DFT results

| Crystal | System | Theory | Remark | Photon energy of vertical emission on hole capture at charge 0, if radiative [eV] | E_abs for hole photoemission to the valence band from q = +1 (vertical) [eV] |
|---|---|---|---|---|---|
| monoclinic hafnium(IV) oxide | complex formed by an O vacancy and a Nb atom occupying a Hf lattice site, on the O site with 4 Hf neighbours at a mean 2.20 Å, net spin 0 μB at charge +1 and 1 μB at charge 0 | r2SCAN | the host also self-traps holes; such energies were too low in their lab check | 2.39 | 3.97 |